First-principles data

1. Au2Co2O5 [C2/m]: r2SCAN+U volumetric mass density 8.12 g/cc, energy relative to the most stable decomposition products 138 meV/atom, DOS at the Fermi level 0.07 per eV per atom